With r2SCAN+rVV10, we obtain for the (112) facet of Be2GeSiP4 (I-42m, tetragonal) (remark: may be polar) a surface energy σ of 1.52 J/m2.

Calculations on the (10-11) facet of Al2Hg3C (P6_3/mmc, hexagonal) with r2SCAN yield a surface energy σ of 0.65 J/m2.

With r2SCAN, we obtain for the (113) surface of LaY3Hf2Ta2N10 (Amm2) a surface energy σ of 1.43 J/m2.

With r2SCAN, we obtain for the (110) surface of TiO2 (I4/mmm) a surface energy σ of 0.51 J/m2. Experiment gives TiO2 (rutile, P42/mnm) a mean surface energy of 2.2 J/m² (calorimetry).

Calculations on the (103) facet of Al2CoFe (I4/mmm, tetragonal) with r2SCAN yield a surface energy σ of 2.41 J/m2.

With r2SCAN, we obtain for the (110) surface of ZnO (Immm) (remark: may be polar) a surface energy σ of 0.77 J/m2.

With r2SCAN, we obtain for the (010) facet of BiLuO4 (P2/c, monoclinic) a surface energy σ of 1.11 J/m2.

With r2SCAN+rVV10, we obtain for the (001) surface of RbReO4 (Pbcn) a surface energy σ of 0.23 J/m2.

Calculations on the (100) facet of cupric nitrate (P4_12_12, tetragonal) with r2SCAN+U+rVV10 (remark: perhaps lowered by a distortion) yield a surface energy σ of 0.08 J/m2.

With r2SCAN, we obtain for the (001) facet of Si7O4N2 (P2_1, monoclinic) a surface energy σ of 1.58 J/m2.

Calculations on the (111) surface of Mn3Al (I4/mmm) with r2SCAN yield a surface energy σ of 1.88 J/m2.

With r2SCAN, we obtain for the (100) facet of GaNb3 (P4/mmm, tetragonal) a surface energy σ of 1.97 J/m2.